DFT results

* Li2Mn5Al5 (space group P4/mmm, #123): r2SCAN shear modulus 54 GPa, Young's modulus 128 GPa
* silver tetrachloroaurate (AgAuCl4) (space group P2_1/c, #14): r2SCAN electronic permittivity by r2SCAN 6.70
* W2MnB2 (space group Immm): r2SCAN magnetic moment 0.41 μB per atom
* Pb3Te2Se (space group Imm2, #44): HSE06 theoretical band gap 0.95 eV
* LaNiZn4Ge2 (space group P4/mmm): r2SCAN shear modulus 41 GPa, Young's modulus 106 GPa
* KPdCl3 (space group Cmcm): r2SCAN magnetic moment 0.00 μB per atom
* MgV(OH)6 (space group R3, #146): r²SCAN+U+rVV10 magnetic moment 0.07 μB per atom
* Y3FeO6 (space group R3, #146): HSE06 theoretical band gap 4.14 eV